Calculated properties

Ni3Ba2F10 (C2/m)
functional: r2SCAN+U
highest phonon frequency ω_max: 523 cm^-1
maximum longitudinal phonon frequency at the Gamma point: 523 cm^-1
centroid of the phonon DOS: 247 cm^-1
Debye temp. (from avg. phonon frequency): 473 K
largest gap in the vibrational density of states (VDOS): 0 cm^-1
phonon zero-point energy EZP: 45.9 meV per atom

CrCo3Mg2S8 (R-3m)
functional: r2SCAN meta-GGA
highest phonon frequency ω_max: 431 cm^-1
maximum longitudinal phonon frequency at the Gamma point: 412 cm^-1
centroid of the phonon DOS: 271 cm^-1
Debye temp. (from avg. phonon frequency): 520 K
largest gap in the vibrational density of states (VDOS): 6 cm^-1
phonon zero-point energy EZP: 50.4 meV per atom

MnTe2S6 (C2/m)
functional: r2SCAN+rVV10
remark: may be too low, without LO-TO splitting
highest phonon frequency ω_max: 369 cm^-1

VLa3PbO8 (Cmcm)
functional: r2SCAN meta-GGA
highest phonon frequency ω_max: 874 cm^-1
maximum longitudinal phonon frequency at the Gamma point: 874 cm^-1
centroid of the phonon DOS: 301 cm^-1
Debye temp. (from avg. phonon frequency): 577 K
largest gap in the vibrational density of states (VDOS): 191 cm^-1
phonon zero-point energy EZP: 55.9 meV per atom

SrZnNi(PO4)2 (P-1)
functional: r2SCAN+U
highest phonon frequency ω_max: 1174 cm^-1
maximum longitudinal phonon frequency at the Gamma point: 1173 cm^-1
centroid of the phonon DOS: 453 cm^-1
Debye temp. (from avg. phonon frequency): 870 K
largest gap in the vibrational density of states (VDOS): 282 cm^-1
phonon zero-point energy EZP: 84.3 meV per atom

AuLaSrTe3 (Pnma)
functional: r2SCAN+rVV10
highest phonon frequency ω_max: 163 cm^-1
maximum longitudinal phonon frequency at the Gamma point: 163 cm^-1
centroid of the phonon DOS: 90 cm^-1
Debye temp. (from avg. phonon frequency): 172 K
largest gap in the vibrational density of states (VDOS): 0 cm^-1
phonon zero-point energy EZP: 16.7 meV per atom

Ag2LaF6 (C2/m)
functional: r2SCAN meta-GGA
remark: has imaginary modes; may be too low, without LO-TO splitting
highest phonon frequency ω_max: 430 cm^-1

MgTe (F-43m)
functional: r2SCAN+rVV10
highest phonon frequency ω_max: 292 cm^-1
maximum longitudinal phonon frequency at the Gamma point: 292 cm^-1
centroid of the phonon DOS: 160 cm^-1
Debye temp. (from avg. phonon frequency): 307 K
largest gap in the vibrational density of states (VDOS): 109 cm^-1
phonon zero-point energy EZP: 29.8 meV per atom
lab value: MgTe (phase not stated): zone-centre LO phonon = 292 cm⁻¹ (300 K, Raman spectroscopy)